- bare anatase TiO2(101), C atom (bonded to 3 H and C; one of 4 alike) of intact adsorbed SiH3(NiPr2), coverage 0.86 per nm²: PBEsol ΔSCF on r2SCAN+rVV10 geometries (remark: its lab check passed, but had no case like this) binding energy Eb of the carbon 1s level with respect to the vacuum level of the surface without adsorbates (calibrated to one measured line) 290.09 eV
- aqueous cleavage of the Si-O bond of the silicon oxynitride cluster model Si(NH2)2(OH)-OSiH3 by F⁻ with NH4⁺, 3 further explicit waters, etchant at 1 mol/L, its parts already together, associative path: LC-ωPBE-D3(BJ)/SMD//B3LYP-D4 (remark: this method missed its lab check) relative Gibbs energy of intermediate 3 (adduct, 25 °C, separated reactants = 0) -28.9 kJ mol⁻¹, free energy of the Si–O bond-breaking transition state TS4 relative to the isolated reactants at 25 °C 39.2 kJ mol⁻¹, ΔG of the product complex vs. separated reactants (25 °C) 3.5 kJ mol⁻¹
- amorphous ternary oxide containing indium and gallium in a mole ratio of 1 to 5, O atom (bonded to 3 Ga at 1.88 to 1.94 Å), defect-free, quenched sample 5: r2SCAN with semicore states (remark: such values missed their lab check; a learned potential made the glass) ¹⁷O C_Q 6.19 MHz
- amorphous In-Zn oxide (In:Zn = 1:3), O atom (bonded to 1 In and 3 Zn; 3.82 Å from the defect) at interstitial H (charge -1; as a hydroxyl; nearest metals Zn at 2.4 Å, Zn at 2.4 Å, Zn at 2.7 Å, Zn at 2.8 Å and Zn at 2.9 Å): HSE06 on r2SCAN geometries (remark: such values missed their lab check; a learned potential made the glass; it may ionize in a larger cell; metals trap two of the electrons, and in HSE06 such forms are almost never as stable as charge +1; includes a lasting rearrangement of the glass) ¹⁷O C_Q 2.68 MHz